DFT results

1. bare W(110), Ru atom (bonded to 6 C, and to 4 W of the surface) of intact adsorbed Ru(EtCp)2, coverage 0.88 per nm²: PBEsol ΔSCF on r2SCAN+rVV10 geometries (remark: its lab check passed, but had no case like this; partly dissociated, with a bond stretched by over 18%; its calibration, in a metal, may not carry over; less sure for a transition metal in a compound) Ru 3d5/2 BE (vs. EF, one-point calibration to experiment) 279.94 eV
2. pristine ruthenium (0001) substrate, surface Ru atom (bonded to 9 Ru, and to N of the adsorbate; 0.1 Å above the adsorbate-free surface's top heavy atom) beside intact adsorbed (3-aminopropyl)triethoxysilane, 0.63 nm⁻² coverage: PBEsol ΔSCF on r2SCAN+rVV10 geometries (remark: its lab check passed, but had no case like this) Ru 3d5/2 BE (vs. EF, one-point calibration to experiment) 279.84 eV, ΔBE(Ru 3d5/2) vs. the substrate peak -0.16 eV